HSE06 gives neutral V_{Co} in CoNi3Ge4 (Pm) (32-atom cell) a DOS within ~0.4 eV of EF of 0.222 states/eV per atom.

GGA-PBEsol predicts that Bi_{Se} (site 1 of 3) in Cu3SbSe4 (Pmn21) (1 in 16) has a substitution energy E_sub of 0.9 eV.

vdW-DF2 predicts that In substituting for Si (site 8 of 8) in Hf3W2Ti3Si8 (Pm) (1 in 16) (remark: doubtful: the cells may differ in a second way, such as a distortion that only some of them made, so their differences needn't come from the stated change) has a DOS within ~0.4 eV of EF of 0.494 states/eV per atom.

r2SCAN+SOC gives the (11-20) surface of Zr2TaMoC4 (R3m) (4.8 Å film) (remark: doubtful: it includes the strain energy of another functional's geometry) a surface energy γ of 3.2 J/m2.